DFT results

According to r²SCAN+rVV10, the monoclinic Ru2OBr2Cl4(20-1) surface (#12) has a surface formation energy of 0.16 J m-2.

According to DFT (r2SCAN), tetragonal lithium manganese arsenide (LiMnAs) (#129) has a bulk modulus B of 48 GPa.

At the hybrid DFT (HSE06) level, Ba2NbMoO6 (Fm-3m) shows a calculated min. direct gap of 1.55 eV, a ρ of 6.81 g/cc and a formation energy ΔE_cp relative to the most competing phases of -22 meV atom⁻¹.

At the DFT (r2SCAN) level, cubic intermetallic Ca4SnBi4 (#218) shows a net magnetic moment μ of 0.00 μ_B/atom.

According to r²SCAN+rVV10, rhombohedral Si2O3NH (#160) has a volume of 15.2 Å³ per atom.

At the r²SCAN+rVV10 level, SrAg2F4 (P4/mmm) shows a ρ of 6.26 g/cc, a formation energy ΔE_cp relative to the most competing phases of 22 meV atom⁻¹ and an E_coh per atom of 4.16 eV/atom.

According to DFT (r2SCAN), orthorhombic titanium vanadium gallium antimonide (TiV5GaSb) (#25) has a net magnetic moment μ of 0.00 μ_B/atom.

At the r²SCAN+rVV10 level, hexagonal MoSi2O7 (#194) shows a volume of 15.4 Å³ per atom.

At the DFT (r2SCAN) level, hexagonal indium titanium nitride (InTi3N5) (#194) shows a volume of 13.5 Å³ per atom.

At the DFT (r2SCAN) level, tetragonal intermetallic MgTa2Mn (#129) shows an E_f of -0.04 eV/atom.

At the r²SCAN+rVV10 level, monoclinic tantalum niobium selenide (TaNb2Se5) (#11) (non-spin-polarized) shows a volume of 21.0 Å³ per atom.

At the r²SCAN+D4 level, the rhombohedral As2TeSe2(01-18) surface (#166) (remark: perhaps lowered by a distortion) shows a surface formation energy of 0.36 J m-2.